First-principles data

crystal & space group & experiment & theory & result \\
\hline
Pt5Te4 & P2_1/c, No. 14 & - & r²SCAN & mass density 12.55 g cm⁻³; energy relative to the most stable decomposition products 4 meV atom⁻¹; cohesive energy per atom 4.50 eV atom⁻¹; DOS(EF) 0.33 per eV per atom \\
ScCrTeO6 & P-31c & - & r2SCAN+U & mass density 5.28 g cm⁻³; energy relative to the most stable decomposition products 21 meV atom⁻¹ \\
alpha-NbO2 & I41/a & density 5.9 g/cm³ (tetragonal, theoretical density), cohesive energy 6.9272 eV per atom (tetragonal, 0 K) & r²SCAN & mass density 5.88 g cm⁻³; energy relative to the most stable decomposition products -20 meV atom⁻¹; cohesive energy per atom 6.83 eV atom⁻¹ \\
AcPtAl & Pnma, No. 62 & - & r²SCAN & mass density 10.26 g cm⁻³; energy relative to the most stable decomposition products 85 meV atom⁻¹; cohesive energy per atom 5.29 eV atom⁻¹; DOS(EF) 0.61 per eV per atom \\
AgZnInTe3 & Cm, No. 8 & - & r²SCAN & mass density 5.77 g cm⁻³; energy relative to the most stable decomposition products 15 meV atom⁻¹; cohesive energy per atom 2.68 eV atom⁻¹ \\
In6TeO12 & R-3, No. 148 & - & r2SCAN+rVV10 & mass density 7.23 g cm⁻³; energy relative to the most stable decomposition products -1 meV atom⁻¹; cohesive energy per atom 4.53 eV atom⁻¹ \\
Sc2Ni2In & P4/mbm & - & r2SCAN+rVV10 & mass density 6.41 g cm⁻³; energy relative to the most stable decomposition products 17 meV atom⁻¹; cohesive energy per atom 4.71 eV atom⁻¹; DOS(EF) 0.52 per eV per atom \\
MgHg2O3 & Cmc2_1, No. 36 & - & r²SCAN & mass density 8.51 g cm⁻³; energy relative to the most stable decomposition products 156 meV atom⁻¹; cohesive energy per atom 2.95 eV atom⁻¹ \\
MgTi4Co5 & R-3m, No. 166 & - & r²SCAN & mass density 6.39 g cm⁻³; energy relative to the most stable decomposition products 7 meV atom⁻¹; cohesive energy per atom 4.73 eV atom⁻¹; DOS(EF) 0.38 per eV per atom \\
Hg2ZnS3 & Imm2 & - & r2SCAN+rVV10 & mass density 6.69 g cm⁻³; energy relative to the most stable decomposition products 38 meV atom⁻¹; cohesive energy per atom 2.51 eV atom⁻¹ \\
Sc6TeSe5 & C2/m, No. 12 & - & r²SCAN & mass density 5.16 g cm⁻³; energy relative to the most stable decomposition products 56 meV atom⁻¹; cohesive energy per atom 4.96 eV atom⁻¹; DOS(EF) 0.57 per eV per atom \\
BaGeTeO6 & P312, No. 149 & - & r2SCAN+rVV10 & mass density 5.50 g cm⁻³; energy relative to the most stable decomposition products -53 meV atom⁻¹; cohesive energy per atom 4.88 eV atom⁻¹ \\
AgMg2GaS4 & Pmn2_1, No. 31 & - & r²SCAN & mass density 3.32 g cm⁻³; energy relative to the most stable decomposition products 11 meV atom⁻¹; cohesive energy per atom 3.76 eV atom⁻¹ \\
Zn3Ta2O8 & C2/c & - & r²SCAN & mass density 7.16 g cm⁻³; energy relative to the most stable decomposition products -1 meV atom⁻¹; cohesive energy per atom 5.75 eV atom⁻¹ \\
Y2TeO6 & P2_12_12_1, No. 19 & - & r²SCAN & mass density 5.61 g cm⁻³; energy relative to the most stable decomposition products -120 meV atom⁻¹; cohesive energy per atom 5.85 eV atom⁻¹ \\
Mg3ZnS4 & Pmn21 & - & r²SCAN & mass density 2.52 g cm⁻³; energy relative to the most stable decomposition products 26 meV atom⁻¹; cohesive energy per atom 3.78 eV atom⁻¹ \\